Calculated properties

According to r2SCAN+rVV10, triclinic Al₃GaP₃As in P1 has a computed E_gap of 1.8 eV.
According to r2SCANh, Au2Ge in I41/amd has a computed E_gap of 0.0 eV.
At the LDA level, SnPtS2Se2 in Pm (remark: doubtful: the gap is so narrow that the bands may be crossed or inverted) shows a computed E_gap of 0.1 eV.
According to HSE06@PBE, a sheet of In5GaSe6 in Cm (2 layers) has a computed E_gap of 1.7 eV.